Simulation summary

When Ni on the B site in cubic AsB in F-43m, #216 (defect density 1e20 cm-3, -1 charge state, 2 unpaired spins, electron-phonon scattering not included) is calculated with PBEsol (partly with r2SCAN force constants) + T-matrix and Boltzmann transport (remark: the same calculation in r2SCAN missed its lab check on dopants that give free carriers; leaves out scattering by the defect's spin or reorientation; from a small supercell, whose images affect the defect strongly; sensitive to a small gap between the defect's levels), the mean phonon scattering rate at 1.5 THz due solely to defect-induced IFC changes is 32 ns⁻¹, the mean phonon scattering rate at 2 THz due solely to defect-induced IFC changes is 450 ns⁻¹, the mean phonon scattering rate at 3 THz due solely to defect-induced IFC changes is 83 ns⁻¹, the mean phonon scattering rate at 4 THz due solely to defect-induced IFC changes is 93 ns⁻¹, the mean phonon scattering rate at 6 THz due solely to defect-induced IFC changes is 62 ns⁻¹ and the mean phonon scattering rate at 8 THz due solely to defect-induced IFC changes is 50 ns⁻¹.
We ran RPBE on r2SCAN geometries on Al interstitial migration in NV2 in P-31m, #162 (remark: not checked against measurements) and found that its barrier to migration parallel to the (001) plane is 1.56 eV, its 3D migration barrier is 1.73 eV and its highest saddle-point energy along the Al diffusion path relative to bulk Al is 6.65 eV.
When an In atom (neighbours O at 2.05, 2.13, 2.14, 2.25, 2.36 and 2.41 Å; nearest metal Zn at 2.92 Å) in amorphous oxide of In and Zn in the atomic ratio 1:1 (defect-free quenched configuration #1) is calculated with LAK ΔSCF on r2SCAN geometries (remark: not checked against measurements; a learned potential made the glass), the In 3d core-level shift (CLS) from the mean In binding energy in the pristine film is -0.18 eV.
We ran harmonic transition-state theory on optB88-vdW//rev-vdW-DF2 on the reaction SiH2N(C(CH3)(NCH(CH3)2))(CH(CH3)2)* → SiHN(C(CH3)(NCH(CH3)2))(CH(CH3)2)* + H* on Ni/Si-terminated NiSi(111) (remark: the same calculation in rev-vdW-DF2 missed its lab check on barriers; the surface itself rearranges) and found that its log10 of the rate constant of the forward reaction in s⁻¹ at 200 °C is 9.4, its log10 of the rate constant of the forward reaction in s⁻¹ at 300 °C is 9.9, its log10 of the rate constant of the forward reaction in s⁻¹ at 400 °C is 10.3 and its common logarithm of the rate constant of the back reaction in s⁻¹ per site, at 300 °C and unit coverages is 6.4.